{"formula": "calcium tin oxide (CaSnO3)", "sg": "R3c, no. 161", "xc": "r2SCAN", "ε_elec from r2SCAN": 3.90}
{"formula": "LiHgAs2O6", "sg": "R-3, no. 148", "xc": "r2SCAN", "ε_elec from r2SCAN": 3.70}
{"formula": "Ba2BiPaO6", "sg": "R-3, no. 148", "xc": "r2SCAN", "ε_elec from r2SCAN": 4.90}
{"formula": "double perovskite strontium gallium tantalate", "sg": "Fm-3m, no. 225", "xc": "r2SCAN", "ε_elec from r2SCAN": 4.16}